Calculated properties

Crystal & Symmetry & Theory & Remark & ω$_{max}$(Γ) [cm-1] \\
\hline
zirconium titanium nitride ZrTiN & Pmn2$_1$ & PBE & without LO-TO splitting & 560 \\
MoSiC$_2$ & P6$_3$mc & PBEsol & without LO-TO splitting & 779 \\
ScInN2 & C2/m & PET-MAD-S 1.6 (machine-learned potential) & without LO-TO splitting & 611 \\
MoSeTe & Pmma & PET-OMAD-S+D3(BJ) (machine-learned potential) & without LO-TO splitting & 326 \\
Cd2Zn2S3Te & P3m1 & PET-OMAD-S+D3(BJ) (machine-learned potential) & without LO-TO splitting & 335 \\
Ti2IrNiGe2 & Pmn21 & PBE & without LO-TO splitting & 294 \\
ordered InBr$_{0.5}$I$_{0.5}$ & Amm2 & PET-MAD-S 1.6 (machine-learned potential) & without LO-TO splitting & 96 \\
Fe$_2$Co$_3$Ga intermetallic & P4/mmm & PET-OMat-S (machine-learned potential) & without LO-TO splitting & 284 \\